DFT results

gas-phase reaction TaHCl4 → TaCl3 + HCl by transition-state theory on PBE0-D3(BJ) (remark: not checked against measurements; the saddle lies below the separated products; a ground state's spin is unsure) → log10 of the high-pressure rate constant in s⁻¹ (200 °C) -12.8, log10 of the high-pressure rate constant in s⁻¹ (300 °C) -8.2, log10 of the high-pressure rate constant in s⁻¹ (400 °C) -4.9
gas-phase reaction BMe2(OiPr) → BHMe2 + Me2CO by transition-state theory on ωB97M(2)//PBE0-D3(BJ) (remark: not checked against measurements) → log10 of the high-pressure rate constant in s⁻¹ (200 °C) -10.0, log10 of the high-pressure rate constant in s⁻¹ (300 °C) -5.9, log10 of the high-pressure rate constant in s⁻¹ (400 °C) -3.0
gas-phase reaction SnH3(NEtMe) → SnH3(NHMe) + C2H4 by transition-state theory on ωB97M(2)//PBE0-D3(BJ) (remark: not checked against measurements) → log10 of the high-pressure rate constant in s⁻¹ (200 °C) -15.8, log10 of the high-pressure rate constant in s⁻¹ (300 °C) -10.7, log10 of the high-pressure rate constant in s⁻¹ (400 °C) -7.1
gas-phase reaction GeMe3(StBu) → GeMe3(SH) + Me2C=CH2 by transition-state theory on ωB97M(2)//PBE0-D3(BJ) (remark: not checked against measurements) → log10 of the high-pressure rate constant in s⁻¹ (200 °C) -13.2, log10 of the high-pressure rate constant in s⁻¹ (300 °C) -8.5, log10 of the high-pressure rate constant in s⁻¹ (400 °C) -5.1
gas-phase reaction Ta(NtBu)(NEtMe)3 → Ta(NtBu)H(NEtMe)2 + MeN=CHMe by transition-state theory on PBE0-D3(BJ) (remark: not checked against measurements) → log10 of the high-pressure rate constant in s⁻¹ (200 °C) -7.7, log10 of the high-pressure rate constant in s⁻¹ (300 °C) -4.0, log10 of the high-pressure rate constant in s⁻¹ (400 °C) -1.4
gas-phase reaction Hf(tBu)(OMe)3 → HfH(OMe)3 + Me2C=CH2 by transition-state theory on ωB97M(2)//PBE0-D3(BJ) (remark: not checked against measurements) → log10 of the high-pressure rate constant in s⁻¹ (200 °C) -4.0, log10 of the high-pressure rate constant in s⁻¹ (300 °C) -0.9, log10 of the high-pressure rate constant in s⁻¹ (400 °C) 1.2
gas-phase reaction AlCl2(OiPr) → AlHCl2 + Me2CO by transition-state theory on ωB97M-V//PBE0-D3(BJ) (remark: not checked against measurements; the saddle lies below the separated products) → log10 of the high-pressure rate constant in s⁻¹ (200 °C) -0.2, log10 of the high-pressure rate constant in s⁻¹ (300 °C) 2.2, log10 of the high-pressure rate constant in s⁻¹ (400 °C) 3.9
gas-phase reaction InMe2(NMe2) → InHMe2 + MeN=CH2 by transition-state theory on ωB97M(2)//PBE0-D3(BJ) (remark: not checked against measurements) → log10 of the high-pressure rate constant in s⁻¹ (200 °C) -2.8, log10 of the high-pressure rate constant in s⁻¹ (300 °C) 0.0, log10 of the high-pressure rate constant in s⁻¹ (400 °C) 2.1
gas-phase reaction PH2(NCO) → PH + HNCO by transition-state theory on CCSD(T)//PBE0-D3(BJ) (remark: not checked against measurements; the products need a change of spin) → log10 of the high-pressure rate constant in s⁻¹ (200 °C) -16.5, log10 of the high-pressure rate constant in s⁻¹ (300 °C) -11.2, log10 of the high-pressure rate constant in s⁻¹ (400 °C) -7.5
gas-phase reaction Li(OEt) → Li(OH) + C2H4 by transition-state theory on r²SCAN-D4//PBE0-D3(BJ) (remark: not checked against measurements) → log10 of the high-pressure rate constant in s⁻¹ (200 °C) -12.7, log10 of the high-pressure rate constant in s⁻¹ (300 °C) -8.1, log10 of the high-pressure rate constant in s⁻¹ (400 °C) -4.9
the gas-phase reaction Se(nPr)2 → SeH(nPr) + propene by transition-state theory on ωB97M-V//PBE0-D3(BJ) (remark: not checked against measurements) → log10 of the high-pressure rate constant in s⁻¹ (200 °C) -18.2, log10 of the high-pressure rate constant in s⁻¹ (300 °C) -12.6, log10 of the high-pressure rate constant in s⁻¹ (400 °C) -8.6
gas-phase reaction IrHBr2 → IrBr + HBr by transition-state theory on CCSD(T)//PBE0-D3(BJ) (remark: not checked against measurements; the saddle lies below the separated products; spin-orbit coupling is treated only roughly; the program warned about an electronic state) → log10 of the high-pressure rate constant in s⁻¹ (200 °C) -7.5, log10 of the high-pressure rate constant in s⁻¹ (300 °C) -3.4, log10 of the high-pressure rate constant in s⁻¹ (400 °C) -0.4
gas-phase reaction Li(NMe2) → LiH + MeN=CH2 by transition-state theory on ωB97M-V//PBE0-D3(BJ) (remark: not checked against measurements; the saddle lies below the separated products) → log10 of the high-pressure rate constant in s⁻¹ (200 °C) 1.9, log10 of the high-pressure rate constant in s⁻¹ (300 °C) 4.6, log10 of the high-pressure rate constant in s⁻¹ (400 °C) 6.5
gas-phase reaction SiMe3(NEt2) → SiMe3(NHEt) + C2H4 by transition-state theory on ωB97M(2)//PBE0-D3(BJ) (remark: not checked against measurements) → log10 of the high-pressure rate constant in s⁻¹ (200 °C) -17.9, log10 of the high-pressure rate constant in s⁻¹ (300 °C) -12.5, log10 of the high-pressure rate constant in s⁻¹ (400 °C) -8.6
the gas-phase reaction W(NEtMe)5 → WH(NEtMe)4 + MeN=CHMe by transition-state theory on PBE0-D3(BJ) (remark: not checked against measurements) → log10 of the high-pressure rate constant in s⁻¹ (200 °C) -0.8, log10 of the high-pressure rate constant in s⁻¹ (300 °C) 1.6, log10 of the high-pressure rate constant in s⁻¹ (400 °C) 3.3
gas-phase reaction Ti(NHtBu)(OMe)3 → Ti(NH2)(OMe)3 + Me2C=CH2 by transition-state theory on CCSD(T)//PBE0-D3(BJ) (remark: not checked against measurements) → log10 of the high-pressure rate constant in s⁻¹ (200 °C) -18.6, log10 of the high-pressure rate constant in s⁻¹ (300 °C) -12.9, log10 of the high-pressure rate constant in s⁻¹ (400 °C) -9.0